With DFT (PBE), we obtain for SnSb [P4/mmm] (+1.5% axial strain in the [110] direction) a lowest Γ-point phonon frequency excluding acoustic modes (imaginary reported as negative) of 19.60 cm-1.
Calculations on Hf2ZrTiN4 [P2/m] with MACE-MPA-0 (machine-learned potential) yield an isotropic shear modulus μ (Hill approximation) of 135.9 GPa, an isotropic Young's modulus in the Voigt–Reuss–Hill (VRH) scheme of 348.0 GPa, a VRH Poisson's ratio of 0.281, a longitudinal sound velocity v$_{l}$ (polycrystalline) of 6.652 km/s, an isotropic aggregate V$_{S}$ of 3.673 km/s and a Θ$_{D}$ (elastic) of 541.7 K.
Calculations on EuBaHfTiO$_{6}$ [F-43m] ((001)-plane biaxial strain: -1%) with r2SCAN meta-GGA yield a magnetization M of 0.70 μB/atom.
Calculations on rutile TiO$_{2}$ ((100)-plane biaxial strain: -0.75%) with DFT (PBEsol) yield a theoretical E$_{g}$^dir of 1.834 eV. Experiment gives unstrained TiO2 (rutile, P42/mnm) a smallest direct gap of 3.2 eV.
With MACE-MPA-0 (machine-learned potential), we obtain for Ru$_{2}$CoPdSi$_{8}$ [P4mm] an isotropic shear modulus μ (Hill approximation) of 35.69 GPa, an isotropic Young's modulus in the Voigt–Reuss–Hill (VRH) scheme of 99.88 GPa, a C$_{11}$ of 180.2 GPa, a C$_{12}$ of 144.1 GPa, a C$_{13}$ of 159.3 GPa and a C$_{33}$ of 228.8 GPa.
Calculations on ordered Mg$_{0.25}$Cd$_{0.25}$Zn$_{0.5}$O [Pm] with MACE-MPA-0 (machine-learned potential) (remark: without LO-TO splitting) yield a maximum zone-center phonon frequency (no LO-TO splitting) of 538 cm-1.
Calculations on Fe3CoPdNi [P4mm] with optB88-vdW yield a magnetization M of 1.87 μB/atom.
Calculations on Pt$_{5}$TlSi [P4/mmm] ((001)-plane biaxial strain: +2.25%) with PBE+rVV10L yield an electronic density of states near the Fermi level (within about 0.2 eV) of 0.564 states/eV per atom.
Calculations on ordered ZnSe$_{0.5}$Te$_{0.5}$ [P-4m2] with r2SCAN meta-GGA yield a theoretical E$_{g}$^dir of 1.518 eV. Measurements on ZnSe0.5Te0.5 (alloy, F-43m) find a band gap of 2.3 eV.
Calculations on CuPt-ordered Ga$_{0.5}$Al$_{0.5}$As [R3m] with DFT (PBE) yield an E$_{form}$ of -0.42 eV/atom.
Calculations on CrMn22B3C3 [R3m] with DFT (PBE) yield a mean atomic volume of 9.8 Å3/atom.
With DFT (PBEsol), we obtain for CaMg2Sb2 [P-3m1] (+0.75% biaxial strain in the (0001) plane) a lowest Γ-point phonon frequency excluding acoustic modes (imaginary reported as negative) of 76.69 cm-1.
Calculations on Ga2PSb [R-3m] with DFT (PBEsol) yield a lowest Γ-point phonon frequency excluding acoustic modes (imaginary reported as negative) of 73.09 cm-1.
With DFT (PBEsol), we obtain for InAl2P3 [P3m1] an E$_{form}$ of -0.43 eV/atom.
Calculations on 2H-CrSe$_{2}$ ((0001)-plane biaxial strain: +2%) with r2SCAN+rVV10 yield an E$_{strain}$ of 9.693 meV atom⁻¹ and a mean in-plane stress (negative in compression) of 4.011 GPa.
Calculations on WNbSb2 [P-6m2] with MACE-MPA-0 (machine-learned potential) (remark: doubtful: it relaxed to a cell whose proportions differ from the given one's by over 8%) yield a bulk modulus B of 150 GPa.
With LAK, we obtain for Cr$_{3}$MnSi$_{4}$ [R3] ((0001)-plane biaxial strain: -0.8%) (remark: doubtful) a magnetization M of 0.71 μB/atom.
Calculations on In7GaAs8 [Pm] with PBE+D4 yield a mean atomic volume of 28.1 Å3/atom.
With PET-OMAD-S (machine-learned potential), we obtain for CoNiSi$_{4}$ [C2/m] ((010)-plane biaxial strain: -1.5%) a mean atomic volume of 12.4 Å3/atom.
With PET-MAD-S 1.6 (machine-learned potential), we obtain for CaSbBr [Fdd2] a mean atomic volume of 31.7 Å3/atom.
With MACE-MPA-0 (machine-learned potential), we obtain for ordered LuTa$_{0.5}$Nb$_{0.5}$O$_{4}$ [P2] an E$_{form}$ of -3.38 eV/atom.
Calculations on alpha-Y (+1.5% axial strain in the [11-20] direction) with MEAM (force field) yield a lowest Γ-point phonon frequency excluding acoustic modes (imaginary reported as negative) of 97.33 cm-1.
Calculations on Al$_{3}$PAs$_{2}$ [Imm2] with TPSS yield a mean atomic volume of 22.3 Å3/atom.
Calculations on IrCo2Cu2Al10 [P4mm] (+3% biaxial strain in the (001) plane, other dimensions held) with DFT (PBEsol) yield an average nearest-neighbour interatomic distance of 2.514 Å, a shortest Cu–X distance (X in the first shell) of 2.533 Å and a longest Cu bond length in the first coordination shell of 2.736 Å.